First-principles data

Compound  Case  Method  Remark  Result
Ce-doped Pca21 HfO$_2$, 12.5% of cation sites, with (100)-layered dopants occupying adjacent cation planes in sequence  Hf$_{28}$Ce$_4$O$_{64}$ cell relaxed to zero stress, spatially uniform P reversal passing through the tetragonal configuration  r²SCAN+rVV10  the tetragonal structure is no minimum here, so the path may pass by others  volume per cation at the transition state 34.03 Å^3; computed band-gap energy (at the transition state) 2.50 eV
lutetium-doped wurtzite AlN (8.33% of cation sites)  (0001)-oriented film at 0% biaxial strain, single Al$_{44}$Lu$_4$N$_{48}$ special quasirandom structure  r²SCAN+rVV10  -  volume per cation site 21.61 Å^3; c/a ratio 1.587; ⟨u⟩ 0.3841; in-plane film stress, averaged over the two in-plane directions (tensile > 0) 0.0 GPa
polar orthorhombic (Pca21) Hf$_{0.5}$Zr$_{0.5}$O$_2$ with Eu on 6.25% of the cation sites and compensating vacancies on 1.56% of the O sites  zero external stress, random alloy modelled by one Hf$_{15}$Zr$_{15}$Eu$_2$O$_{63}$ SQS  r²SCAN+rVV10  -  volume per cation site 33.97 Å^3; average polar anion displacement relative to the fluorite structure 0.275 Å
polar orthorhombic (Pca21) Hf0.5Zr0.5O2 with Sc on 3.12% of the cation sites and Ta on 3.12% of the cation sites  stress-free, one quasi-random Hf15Zr15ScTaO64 cell, uniform polarization reversal through the tetragonal structure  r²SCAN+rVV10  -  volume per cation at the transition state 33.46 Å^3; computed band-gap energy (at the transition state) 4.43 eV
gadolinium-doped wurtzite AlN (4.17% of cation sites)  zero external stress, single Al$_{46}$Gd$_2$N$_{48}$ SQS cell, lowest-lying free (unconstrained) switching path found, 48-f.u. cell  r²SCAN+rVV10  4f levels left out  volume per cation at the transition state 21.74 Å^3; transition-state c/a ratio 1.618; computed band-gap energy (at the transition state) 4.08 eV
wz-AlN:In (8.33 at.% of cations) with In in unbroken [0001] columns  lowest unconstrained ferroelectric switching pathway identified for 48 f.u., Al$_{44}$In$_4$N$_{48}$ supercell, zero external stress  r²SCAN+rVV10  -  volume per cation at the transition state 21.91 Å^3; transition-state c/a ratio 1.623; computed band-gap energy (at the transition state) 3.69 eV
rock salt-type GaN:Zn,Si (25% Zn, 25% Si, relative to all cations)  zero external stress, random alloy modelled by one Ga$_{24}$Zn$_{12}$Si$_{12}$N$_{48}$ SQS  r²SCAN+rVV10  -  volume per cation site 18.24 Å^3
wurtzite ZnO  (0001) film at +1% biaxial strain  r²SCAN+rVV10  -  volume per cation site 23.63 Å^3; c/a ratio 1.578; ⟨u⟩ 0.3851; in-plane film stress, averaged over the two in-plane directions (tensile > 0) 2.2 GPa
polar orthorhombic (Pca21) Hf$_{0.5}$Zr$_{0.5}$O$_2$ with Gd on 6.25% of the cation sites and compensating vacancies on 1.56% of the O sites  (111) film with ε$_{xx}$ = ε$_{yy}$ = -1% in the film plane, one Hf$_{15}$Zr$_{15}$Gd$_2$O$_{63}$ SQS supercell, homogeneous reversal, former spacer layers carrying the polarization afterwards and former polar layers acting as spacers  r²SCAN+rVV10  4f levels left out  volume per cation at the transition state 33.64 Å^3; computed band-gap energy (at the transition state) 4.04 eV
HfO$_2$ (Pca2₁)  (101)-oriented film under -3% epitaxial (biaxial) strain, coherent switching in which polar and spacer layers interchange  r²SCAN+rVV10  -  volume per cation at the transition state 33.22 Å^3; computed band-gap energy (at the transition state) 5.14 eV
rock-salt phase of GaN containing 18.8 at.% Zn (cation basis) with a compensating N-site vacancy fraction of 6.25%  zero external stress, random alloy modelled by one Ga$_{39}$Zn$_9$N$_{45}$ SQS  r²SCAN+rVV10  -  volume per cation site 19.22 Å^3
polar orthorhombic (Pca21) Hf$_{0.5}$Zr$_{0.5}$O$_2$ with Sb on 6.25% of the cation sites and compensating vacancies on 1.56% of the O sites  zero external stress, single Hf$_{15}$Zr$_{15}$Sb$_2$O$_{63}$ SQS cell, lowest-lying free (unconstrained) switching path found, 32-f.u. cell  r²SCAN+rVV10  -  volume per cation at the transition state 33.93 Å^3; computed band-gap energy (at the transition state) 3.12 eV
zinc-blende-type AlN alloyed with Sc at a cation fraction of 33.3%  zero external stress, random alloy modelled by one Al$_{32}$Sc$_{16}$N$_{48}$ SQS  r²SCAN+rVV10  -  volume per cation site 23.25 Å^3
Al-doped ferroelectric HfO$_2$ (Pca21, 12.5% cation substitution, 3.12% of O sites vacant for charge compensation) with dopants filling adjacent (001) cation planes one after another  homogeneous switching, Pca2_1 → Pbcm → Pca2_1 with O crossing the cation planes, stress-free Hf$_{28}$Al$_4$O$_{62}$ cell  r²SCAN+rVV10  -  volume per cation at the transition state 32.00 Å^3; computed band-gap energy (at the transition state) 4.24 eV
wurtzite-type ZnO with lithium substituted on 25% and scandium on 25% of the cation sites  zero external stress, random alloy modelled by one Zn$_{24}$Li$_{12}$Sc$_{12}$O$_{48}$ SQS  r²SCAN+rVV10  -  volume per cation site 23.19 Å^3; c/a ratio 1.364; ⟨u⟩ 0.4395
polar orthorhombic (Pca21) ZrO$_2$ with Gd on 6.25% of the cation sites and compensating vacancies on 1.56% of the O sites  (001)-oriented film at +3% biaxial strain, single Zr$_{30}$Gd$_2$O$_{63}$ special quasirandom structure  r²SCAN+rVV10  -  volume per cation site 35.87 Å^3; average polar anion displacement relative to the fluorite structure 0.226 Å; in-plane film stress, averaged over the two in-plane directions (tensile > 0) 10.6 GPa
(Al, Ga)-codoped ZrO$_2$ in the antipolar Pbca structure (3.12% and 3.12% cation substitution, respectively, with compensating vacancies at 1.56% of O sites)  zero external stress, random alloy modelled by one Zr$_{30}$AlGaO$_{63}$ SQS  r²SCAN+rVV10  -  volume per cation site 33.37 Å^3
zinc blende GaN doped with Si on 6.25% of cation sites, charge-compensated by cation vacancies on 2.08% of cation sites  zero external stress, random alloy modelled by one Ga$_{44}$Si$_3$N$_{48}$ SQS  r²SCAN+rVV10  -  volume per cation site 22.29 Å^3
defective WZ ZnO with an uncompensated vacancy fraction of 6.25% on the O sublattice  homogeneous ferroelectric switching via the layered hexagonal (h-BN-like) state, Zn$_{48}$O$_{45}$ supercell, zero external stress  r²SCAN+rVV10  -  volume per cation at the transition state 21.98 Å^3; transition-state c/a ratio 1.331; computed band-gap energy (at the transition state) 1.91 eV
yttrium-doped HfO$_2$, monoclinic P21/c polymorph, 12.5% cation-site substitution, 3.12% of O sites vacant as compensation  in-plane cell vectors of the polar phase's (111) plane scaled by +2% biaxial strain, own orientation of lowest energy, one special quasi-random Hf$_{28}$Y$_4$O$_{62}$ cell  r²SCAN+rVV10  -  volume per cation site 33.99 Å^3; in-plane film stress, averaged over the two in-plane directions (tensile > 0) -2.3 GPa
Y-substituted polar orthorhombic ZrO$_2$ with Y on 6.25% of cation sites, having compensating vacancies on 1.56% and uncompensated vacancies on 1.56% of its O sites  zero external stress, random alloy modelled by one Zr$_{30}$Y$_2$O$_{62}$ SQS  r²SCAN+rVV10  -  volume per cation site 34.16 Å^3; average polar anion displacement relative to the fluorite structure 0.269 Å
polar orthorhombic (Pca21) ZrO$_2$ with Er on 6.25% of the cation sites and compensating vacancies on 1.56% of the O sites  (111)-oriented film at +2% biaxial strain, single Zr$_{30}$Er$_2$O$_{63}$ special quasirandom structure  r²SCAN+rVV10  -  volume per cation site 34.96 Å^3; average polar anion displacement relative to the fluorite structure 0.240 Å; in-plane film stress, averaged over the two in-plane directions (tensile > 0) 5.8 GPa
B1-phase Al$_{0.75}$Sc$_{0.25}$N with In occupying 2.08% of cation sites  zero external stress, random alloy modelled by one Al$_{35}$Sc$_{12}$InN$_{48}$ SQS  r²SCAN+rVV10  -  volume per cation site 18.32 Å^3
t-phase HfO$_2$ (space group P42/nmc) with 6.25 cation% In and 6.25 cation% Nb  zero external stress, random alloy modelled by one Hf$_{28}$In$_2$Nb$_2$O$_{64}$ SQS  r²SCAN+rVV10  the tetragonal cell is distorted, and is tetragonal only on average  volume per cation site 33.30 Å^3
Si-doped antipolar orthorhombic Pbca ZrO$_2$ with 6.25% of the cation sites occupied by Si  in-plane cell vectors of the polar phase's (001) plane scaled by +3% biaxial strain, own orientation of lowest energy, one special quasi-random Zr$_{30}$Si$_2$O$_{64}$ cell  r²SCAN+rVV10  -  volume per cation site 34.77 Å^3; in-plane film stress, averaged over the two in-plane directions (tensile > 0) 10.3 GPa
rocksalt (RS) Al$_{0.67}$Sc$_{0.33}$N supercell with substitutional doping of 2.08 Mg per 100 cations and 2.08 O per 100 anions  zero external stress, random alloy modelled by one Al$_{31}$Sc$_{16}$MgN$_{47}$O SQS  r²SCAN+rVV10  -  volume per cation site 18.75 Å^3
layered hexagonal phase of Al$_{0.67}$Sc$_{0.33}$N with an indium cation fraction of 2.08%, constrained to stay flat  zero external stress, random alloy modelled by one Al$_{31}$Sc$_{16}$InN$_{48}$ SQS  r²SCAN+rVV10  -  volume per cation site 21.98 Å^3; c/a ratio 1.249
polar orthorhombic (Pca21) HfO2 with N on 3.12% of the anion sites and compensating vacancies on 1.56% of the O sites  stress-free, Hf32O61N2 cell, uniform polarization reversal with oxygen crossing the cation planes, through Pbcm  r²SCAN+rVV10  -  volume per cation at the transition state 32.59 Å^3; computed band-gap energy (at the transition state) 3.16 eV
tetragonal (P42/nmc) ZrO$_2$:Ta,N with Ta at a cation-site fraction of 12.5% and N at an anion-site fraction of 6.25%  zero external stress, random alloy modelled by one Zr$_{28}$Ta$_4$O$_{60}$N$_4$ SQS  r²SCAN+rVV10  -  volume per cation site 33.78 Å^3
rock-salt phase of Al$_{0.67}$Sc$_{0.33}$N containing 12.5 at.% Ca (cation basis) with a compensating N-site vacancy fraction of 4.17%  zero external stress, random alloy modelled by one Al$_{26}$Sc$_{16}$Ca$_6$N$_{46}$ SQS  r²SCAN+rVV10  -  volume per cation site 20.56 Å^3
boron-doped wurtzite Al$_{0.67}$Sc$_{0.33}$N (12.5% of cation sites)  stress-free, one Al$_{26}$Sc$_{16}$B$_6$N$_{48}$ SQS, homogeneous ferroelectric reversal along the path through the layered-hexagonal nonpolar reference  r²SCAN+rVV10  -  volume per cation at the transition state 21.43 Å^3; transition-state c/a ratio 1.290; computed band-gap energy (at the transition state) 1.80 eV
ZrO$_2$ + 3.12 at.% Gd + 3.12 at.% Ta (cation basis), orthorhombic Pbca, antipolar  zero external stress, random alloy modelled by one Zr$_{30}$GdTaO$_{64}$ SQS  r²SCAN+rVV10  -  volume per cation site 33.75 Å^3